At the DFT-r2SCAN level, trigonal ZrSc3Ge2C2 (P3m1, #156) shows a σ_abs/V for a small spherical nanoparticle in water at λ = 400–700 nm of 17 μm²/μm³ and a σ_abs/V for a small spherical nanoparticle in water at λ = 700–1350 nm of 4.6 μm²/μm³.

According to DFT-r2SCAN, Rh4AgGa5 (P4/mmm) has a σ_abs/V for a small spherical nanoparticle in water at λ = 400–700 nm of 18 μm²/μm³ and a σ_abs/V for a small spherical nanoparticle in water at λ = 700–1350 nm of 4.6 μm²/μm³.

According to DFT-r2SCAN, tetragonal SnAu4Ca2Ge3 (P-4m2, #115) has a σ_abs/V for a small spherical nanoparticle in water at λ = 400–700 nm of 20 μm²/μm³ and a σ_abs/V for a small spherical nanoparticle in water at λ = 700–1350 nm of 6.5 μm²/μm³.

At the DFT-r2SCAN level, monoclinic La2SiP4 (P2_1/m, #11) shows a σ_abs/V for a small spherical nanoparticle in water at λ = 400–700 nm of 8.1 μm²/μm³ and a σ_abs/V for a small spherical nanoparticle in water at λ = 700–1350 nm of 5.8 μm²/μm³.

At the DFT-r2SCAN level, tetragonal Rh4BaSi4 (I4/m, #87) shows a σ_abs/V for a small spherical nanoparticle in water at λ = 400–700 nm of 20 μm²/μm³ and a σ_abs/V for a small spherical nanoparticle in water at λ = 700–1350 nm of 4.7 μm²/μm³.

According to DFT-r2SCAN, tetragonal Zn2AuPtMg2Sc2 (P-4m2, #115) has a σ_abs/V for a small spherical nanoparticle in water at λ = 400–700 nm of 26 μm²/μm³ and a σ_abs/V for a small spherical nanoparticle in water at λ = 700–1350 nm of 4.4 μm²/μm³.

At the DFT-r2SCAN level, trigonal Zn2Au2AgCa (P-3m1, #164) shows a σ_abs/V for a small spherical nanoparticle in water at λ = 400–700 nm of 27 μm²/μm³ and a σ_abs/V for a small spherical nanoparticle in water at λ = 700–1350 nm of 4.4 μm²/μm³.

At the DFT-r2SCAN level, orthorhombic Rh3MgSr3 (Cmcm, #63) shows a σ_abs/V for a small spherical nanoparticle in water at λ = 400–700 nm of 19 μm²/μm³ and a σ_abs/V for a small spherical nanoparticle in water at λ = 700–1350 nm of 5.8 μm²/μm³.

According to r²SCAN+rVV10, monoclinic Cu2SbSe3 (C2/m, #12) has a σ_abs/V for a small spherical nanoparticle in water at λ = 400–700 nm of 8.9 μm²/μm³ and a σ_abs/V for a small spherical nanoparticle in water at λ = 700–1350 nm of 7.4 μm²/μm³.

At the DFT-r2SCAN level, tetragonal CuPd6Mg (P4/mmm, #123) shows a σ_abs/V for a small spherical nanoparticle in water at λ = 400–700 nm of 18 μm²/μm³ and a σ_abs/V for a small spherical nanoparticle in water at λ = 700–1350 nm of 4.2 μm²/μm³.

At the DFT-r2SCAN level, NbRu2Zn (P4/mmm) shows a σ_abs/V for a small spherical nanoparticle in water at λ = 400–700 nm of 7.6 μm²/μm³ and a σ_abs/V for a small spherical nanoparticle in water at λ = 700–1350 nm of 4.6 μm²/μm³.

At the DFT-r2SCAN level, rhombohedral In2Pt7Ba3 (R-3m, #166) shows a σ_abs/V for a small spherical nanoparticle in water at λ = 400–700 nm of 20 μm²/μm³ and a σ_abs/V for a small spherical nanoparticle in water at λ = 700–1350 nm of 5.1 μm²/μm³.